At the r2SCAN+rVV10 level, chalcopyrite CuFeSe2 shows a ρ of 5.53 g/cm^3 and a cohesive energy of the solid of 3.95 eV atom⁻¹. Experiment gives it a density of 5.45 g/cm³ (eskebornite, X-ray density). According to r2SCAN, LaIrBH (P4/nmm) has a bulk elastic modulus of 116 GPa. At the r2SCAN+rVV10, harmonic level, Sr3CaO4 (Pm-3m) shows a lowest Γ-point optical phonon frequency (r2SCAN, negative if imaginary) of 105 cm^-1, a highest q = 0 phonon frequency from the analytic part of the r2SCAN dynamical matrix of 351 cm^-1, a r2SCAN frequency of the softest cell-doubling mode (imaginary shown as negative) of 93 cm^-1, a largest imaginary phonon frequency (r2SCAN, given as negative, 0 if none) of 0 cm^-1, a highest phonon frequency calculated with r2SCAN of 501 cm^-1 and a mean phonon wavenumber at the r²SCAN level of 236 cm^-1. At the r2SCAN level, Fe2HfN3 (P-3m1) shows a ΔHf of -0.68 eV atom⁻¹. At the r2SCAN level, A-type Y2O3 (P-3m1) shows a G of 52 GPa and an E-modulus of 140 GPa. When Y2O3 (Ia-3) is measured, the shear modulus is 67 GPa and the Young's modulus is 181.1 GPa (polycrystal, 293 K). According to r2SCAN, RuSi4P4 (Cc) has a volume of 17.0 Å3/atom. According to LDA against the same mixture, Na13Ca2U2P3 (R-3m) (compare: mixture) has a ΔE_LDA vs. competing-phase mixture of 58 meV atom⁻¹. According to r2SCAN, BaAu2(CN)4 (I4/mmm) has a net spin moment of 0.00 μ_B/atom. At the r2SCAN level, Li2CoH7 (P4_2nm) shows a ΔHf of -0.21 eV atom⁻¹. According to r2SCAN, Co5Pt (P4/mmm) has a maximum local magnetic moment of 2.08 μ_B, a volume magnetization μ0M of 1.68 T, an abs(P(EF)) of 69 % and an energy of the lowest non-ferromagnetic order relative to the ferromagnetic state of 14 meV per magnetic atom. According to r2SCAN, AuPS4 (C2/c) has a ρ of 3.46 g/cm^3, a decomposition energy ΔEd (compound minus competing phases) of -45 meV atom⁻¹ and a cohesive energy of the solid of 3.32 eV atom⁻¹. At the HSE06 with spin-orbit coupling level, ordered PbSe0.5S0.5 (R-3m) shows a HSE06+SOC band gap indirectness (E_dir − Eg) of 0.00 eV. At the r2SCAN level, CaCu2P2 (I4/mmm) shows a ρ of 4.90 g/cm^3, a decomposition energy ΔEd (compound minus competing phases) of 20 meV atom⁻¹, a cohesive energy of the solid of 3.98 eV atom⁻¹ and a density of states at the Fermi energy of 0.25 per eV per atom. According to r2SCAN+rVV10, Na4SnSe4 (P-42_1c) has a net spin moment of 0.00 μ_B/atom. At the PBEsol level, double perovskite Sr2CuWO6 shows a frontier d bandwidth Wd of 1.51 eV, a dominant hopping parameter t for the frontier d bands of 0.159 eV, an electronic dimensionality from the connectivity of the dominant hopping integrals of 3 and an on-site energy spread within the frontier d manifold of 0.52 eV. According to r2SCAN, Mn2Be3Ge3 (P6_3/mcm) has a ρ of 5.52 g/cm^3, a cohesive energy of the solid of 3.60 eV atom⁻¹ and a density of states at the Fermi energy of 0.202 per eV per atom.